Computed values

When a neutral Pt-on-Ni antisite (site 4 of 4) in Mn2PtNi9 [Cmmm] (24-atom cell) is calculated with TM, the DOS within ~0.4 eV of E$_F$ is 1.061 states/eV per atom, the spin polarization near E$_F$ is -28.91 %, the M$_{tot}$ per cell is 25.79 Bohr magnetons and the largest local magnetic moment (spin contribution) is 3.430 Bohr magnetons.

When a neutral tin-on-gallium antisite in Ga$_2$O$_6$SnZn [P-3m1] (40-atom cell, from the pure elements) is calculated with r2SCAN (remark: doubtful), the formation energy E$_f$ is 2.2 eV.

When O3-sodium titanium disulfide is calculated with TASK, the DOS within ~0.4 eV of E$_F$ is 0.576 states/eV per atom.

We ran PBEsol on the (100) surface of MgHg2Se3 [Imm2] (10.8 Å film) and found that its electron affinity χ is 4.6 eV.

We ran HSE06 on a neutral vacant silver site (site 4 of 7) in Ag$_{12}$AuSn$_3$ [Amm2] (32-atom cell, from the pure elements) (remark: doubtful: it includes the strain energy of another functional's geometry) and found that its formation energy E$_f$ is 0.5 eV.

We ran r2SCAN+rVV10 on double perovskite La$_2$LiO$_6$Re (remark: doubtful: it includes the strain energy of another functional's geometry) and found that its heat of formation is -2.9 eV atom⁻¹.

When the (001) AgCu surface [Cmmm] (12.4 Å film) is calculated with r2SCAN, the average nearest-neighbor distance ⟨d$_{NN}$⟩ is 2.557 angstrom, the geometric slab thickness excluding atomic radii is 11.24 angstrom and the shortest nearest-neighbor distance is 2.379 angstrom.

When the (010) ordered Zr$_{0.6}$Ti$_{0.4}$N surface [Immm] (4.4 Å film) is calculated with HSE06 (remark: doubtful), the DOS within ~0.2 eV of E$_F$ is 0.391 states/eV per atom.

We ran r2SCAN on CoCu$_8$ [Immm] and found that its theoretical VBM–CBM gap is 0.0 eV.

When the (010) Ir$_3$LaMg$_3$Y$_2$ surface [Amm2] (18.8 Å film) is calculated with r2SCAN, the average nearest-neighbor distance ⟨d$_{NN}$⟩ is 2.777 angstrom, the geometric slab thickness excluding atomic radii is 17.51 angstrom and the shortest nearest-neighbor distance is 2.656 angstrom.

When a neutral vacant silicon site (site 1 of 6) in CSi$_3$Sn [R3m] (40-atom cell) is calculated with LDA, the DOS within ~0.4 eV of E$_F$ is 0.179 states/eV per atom.

We ran MACE-MPA-0+D3(BJ) (machine-learned potential) on ordered Ga$_{0.2}$Al$_{0.8}$As$_{0.4}$Sb$_{0.6}$ [R3m] and found that its Voigt–Reuss–Hill shear modulus is 27.66 GPa, its aggregate Young's modulus Y (VRH) is 72.78 GPa, its C$_{11}$ is 108.0 GPa, its C$_{12}$ is 45.02 GPa, its C$_{13}$ is 41.02 GPa and its C$_{33}$ is 122.4 GPa.